Q: What does r²SCAN give for Co1 Fe1 Ni1 Pt1 (Pmmm)?
A: The electronic density of states near the Fermi level (within about 0.4 eV) is 0.495 states/eV per atom, the spin polarization around the Fermi energy is -47.87 % and the largest atomic spin magnetic moment is 3.172 Bohr magnetons.

Task: estimate the GGA-PBEsol result for Mo1 S4 Zr1 (P-6m2).
Answer: electronic density of states near the Fermi level (within about 0.4 eV) 0.189 states/eV per atom

Q: What does HSE06@PBE give for Al1 In2 N3(1 0 0) surface (Cmc2<sub>1</sub>) (film 15.4 angstroms in thickness)?
A: The calculated lowest direct band-gap energy E<sub>dir</sub> is 1.778 eV.

Task: estimate the GGA-PBE result for the (010) surface of Hf2TiCN2 (Imm2) (9.0 Å film).
Answer: surface energy 1.4 J m⁻²

Task: estimate the GW (G₀W₀@PBE) result for Al1 As2 B1 (P-4m2).
Answer: calculated band gap 1.3 eV

Q: What does PBEsol+D3 give for Bi2 Cu3 (P-3m1) (remark: doubtful)?
A: The electronic density of states near the Fermi level (within about 0.2 eV) is 0.382 states/eV per atom.

Q: What does revPBE+D3(BJ) give for a neutral H interstitial (H<sub>i</sub>) in ordered SnGe<sub>0.5</sub>Si<sub>1.5</sub>N<sub>4</sub> (Pm) (28-atom supercell, elemental reference states) (remark: doubtful: it includes the strain energy of another functional's geometry)?
A: The E<sub>f</sub> is 0.1 eV.

Q: What does r²SCAN give for a substitutional B impurity at the C site (B<sub>C</sub>) in Ti<sub>3</sub>C<sub>2</sub>Ge MAX phase (25% B doping)?
A: The unit cell dimension a is 3.119 Å, the unit-cell parameter c is 17.92 Å, the doped-site bond distance d<sub>avg</sub>, averaged over the 6 nearest neighbours is 2.199 Å and the change in cell volume per atom is 2.250 %.